Calculated properties

r2SCAN+rVV10 predicts that the (01-12) surface of Cs2MgP2O6 [R-3m] has an ionization potential (IP) of 4.54 eV.

r2SCAN+rVV10 gives Mn2Ga2S5 [P-3m1] (remark: without scattering by spins) a lattice contribution to the thermal conductivity along a at room temperature (Boltzmann transport, r2SCAN functional) of 6.97 W m⁻¹ K⁻¹, a κ$_{ph}$(300 K) parallel to b from the Peierls–Boltzmann equation at the r²SCAN level of 6.97 W m⁻¹ K⁻¹, a c-axis lattice thermal conductivity at room temperature from the Boltzmann transport equation with r2SCAN of 1.14 W m⁻¹ K⁻¹, a lattice contribution to the thermal conductivity at room temperature (directional average, single isotope per element, r2SCAN + BTE) of 5.09 W m⁻¹ K⁻¹ and a largest principal value of the lattice thermal conductivity tensor at room temperature from r²SCAN with van der Waals interactions of 7.0 W m⁻¹ K⁻¹.

r2SCAN+rVV10 gives NiPSe [Pbcn] a volume per atom of 17.1 Å3/atom.

Boltzmann equation in r2SCAN gives KNa$_{5}$V$_{2}$O$_{2}$S$_{6}$ [P2$_{1}$] (temperature: 300) an average phonon broadening relative to mode frequency at room temperature from the BTE with the r2SCAN functional of 8.85 %.

r2SCAN+rVV10 predicts that CdZnAs$_{4}$ [P2$_{1}$/c] has a volume per atom of 24.9 Å3/atom.

r2SCAN meta-GGA gives Ba9La2Ti12O36 [P3m1] a magnetic moment per atom of 0.00 μB per atom.

r2SCAN+U predicts that MnGeO$_{4}$ [Cmmm] has a K$_{0}$ of 251 GPa.

AMSET without the carriers' screening of phonons (r2SCAN's bands fitted to HSE06's, with spin-orbit coupling) predicts that Na$_{2}$ZnPbSn$_{4}$ [Cc] has an AMSET thermopower at 600 K for 10¹⁹ cm⁻³ hole doping of 289 uV/K and a 1/τ$_{POP}$ (holes, pure crystal, 600 K) of 20.3 per ps.